Calculated properties

r2SCAN with semicore states predicts that a Zn atom (bonded to 4 O at 1.92 to 2.03 Å) in a-InGaZnO4 obtained at a quenching rate of 270 K ps⁻¹ (defect-free, quenched sample 7) (remark: such values missed their lab check; a learned potential made the glass) has a ⁶⁷Zn quadrupolar coupling constant C_Q of -23.6 MHz.